First-principles data

lithium gallium ditelluride, (11-20) thin film, thickness ≈ 11 Å, indices referred to the ordered cell | optB86b-vdW | electron affinity: 4.70 eV
B20 chromium monosilicide, (001) surface plane, 4.5 Å thick | DFT-PBE (remark: doubtful) | work function: 4.58 eV [observed: CrSi (P213): work function = 3.47 eV (298 K)]